Calculated properties

NaAg2US4 (I-4m2)
functional: r2SCAN meta-GGA
normalized first moment of the occupied S 3p projected density of states about EF: -3.26 eV

MnCr2VTe6 (R3)
functional: r2SCAN+rVV10
d ln μ/d ln V of the magnetic moment μ: 0.60
bulk modulus B: 60.0 GPa

VGa (P4/mmm)
functional: r2SCAN meta-GGA
DOS at EF: 0.50 per eV per atom

Na2CeThTe4 (#10)
functional: r2SCAN+rVV10
Te 5s orbital occupancy per atom: 1.7
normalized first moment of the occupied Te 5s projected density of states about EF: -11.84 eV
Te 5p orbital occupancy per atom: 4.7
normalized first moment of the occupied Te 5p projected density of states about EF: -3.45 eV

LiBiPt2O4 (#129)
functional: HSE06 hybrid DFT
computed VBM–CBM gap: 1.25 eV

Mg2ScCr3Se8 (#166)
functional: r2SCAN meta-GGA
mn* parallel to the (001) plane: 0.98 m_e
electron mass parallel to the c-axis: 6.7 m_e

Ca11Fe2N10 (#8)
functional: r2SCAN meta-GGA
computed lowest direct bandgap: 0.81 eV

Tl2MnIn2Cl6 (#12)
functional: r2SCAN+U+rVV10
principal component of the electric field gradient at the thallium site: 5.82 ×10²¹ V/m²
η of the EFG at Tl: 0.11
principal component of the electric field gradient at the manganese site: -0.32 ×10²¹ V/m²
η of the EFG at Mn: 0.13
absolute value of eQV_zz/h at the manganese nucleus: 2.55 MHz
highest NQR transition frequency for Mn: 0.762 MHz

La2Au2Al3 (#12)
functional: r2SCAN meta-GGA
DOS at EF: 0.57 per eV per atom

Tl3Sr2PaSe6 (#12)
functional: HSE06 hybrid DFT
computed lowest direct bandgap: 2.23 eV
computed electronic band gap Eg with SOC included: 2.05 eV
computed lowest direct energy gap with spin–orbit effects: 2.11 eV

K2LaIO6 (#225)
functional: HSE06 hybrid DFT
computed lowest direct bandgap: 4.36 eV
computed electronic band gap Eg with SOC included: 4.34 eV
computed lowest direct energy gap with spin–orbit effects: 4.37 eV

BaAuH2 (P21/c)
functional: r2SCAN meta-GGA
electron band mass: 0.86 m_e